DFT results

According to PBEsol on HSE06 geometries, tantalum substituting for hafnium neighboring magnesium substituting for hafnium in o-HfO2 in No. 29 (charge 0, spin 1/2, about C1 symmetry, nucleus: Hf with 7 O at 2.02 to 2.26 Å, 2.24 Å from the atom with the most spin) (remark: this charge is never the stable one; the electron may be partly the host's own) has a net spin on the atom (in its Voronoi cell) of -0.008 electrons.

According to rev-vdW-DF2 on r2SCAN+rVV10 geometries, a single Si atom on pristine freestanding graphene (remark: r2SCAN+rVV10 missed the one such barrier measured; bonds of the sheet break open; the atom probably desorbs more easily than it passes; assumes that the spin changes freely; partly strain, at r2SCAN+rVV10's lattice constant) has a barrier to pass through the sheet from where it lands of 6.33 eV.